Simulation summary

- Ba4YMo3O12 (space group Immm): r²SCAN+U shifted to the HSE06 gap refractive index at 589 nm (along a) 3.57, refractive index at 589 nm (along b) 2.50, refractive index at 589 nm (along c) 2.10